## amorphous SiO2 with 4.1 Si-CH3 per nm², band of the symmetric Si-C stretch of CH3 bonded to Si (one mode per cell), computational cell 1.5 nm² in area
rev-vdW-DF2 results
remark: such values missed their lab check in r2SCAN+rVV10; one small patch, and a learned potential made the glass; less sure, as it couples to atoms that were held
harmonic wavenumber: 673 cm-1

## otherwise hydrogen-covered silicon (110) face, band of the Ge-H stretch of GeH bonded to Ge and two Si (one mode per cell) at the reacting site before the step CH3* + H* → CH4(g) (at two bonded surface atoms (Ge-CH3 and Ge-H)), computational cell 1.3 nm² in area
GGA-PBEsol results
harmonic wavenumber: 1994 cm-1

## adsorbate-free Ru(0001), band of the antisymmetric C-H stretch of CH2 bonded to C and three Ru (one mode per cell) at the reacting site before the step Et* → CH2=CH2* + H* (earlier: Et is adsorbed alone), computational cell 1.0 nm² in area
GGA-PBEsol results
remark: such values missed their lab check in r2SCAN+rVV10
harmonic wavenumber: 2207 cm-1